{"formula": "AuCo2", "sg": "P63/mmc, hexagonal", "case": "at 6 GPa", "xc": "DFT-r2SCAN", "magnetic moment [μB per atom]": 1.29}
{"formula": "V3HfO8", "sg": "Pm, monoclinic", "xc": "DFT-PBEsol", "magnetic moment [μB per atom]": 0.25}
{"formula": "NaFe2O3", "sg": "P-3m1", "case": "+1.5% uniaxial strain along [1-100]", "xc": "DFT-PBEsol", "remark": "not the ground state", "magnetic moment [μB per atom]": 1.50}
{"formula": "crednerite MnCuO2", "case": "+3.6% shear strain between [001] and [010]", "xc": "DFT-PBEsol", "remark": "not the ground state", "magnetic moment [μB per atom]": 1.00}
{"formula": "Hg2Zn2V2O9", "sg": "P-3c1", "xc": "DFT-r2SCAN", "magnetic moment [μB per atom]": 0.00}
{"formula": "V2TiHfO8", "sg": "Pm, monoclinic", "case": "+2.4% biaxial strain in the (010) plane", "xc": "HSE03", "magnetic moment [μB per atom]": 0.17}
{"formula": "Au4MnO4", "sg": "I-42m", "case": "+1.5% uniaxial strain along [001]", "xc": "DFT-PBE", "magnetic moment [μB per atom]": 0.08}
{"formula": "CoNi2Cu2", "sg": "R-3m", "case": "-0.5% biaxial strain in the (0001) plane", "xc": "DFT-PBEsol", "magnetic moment [μB per atom]": 0.52}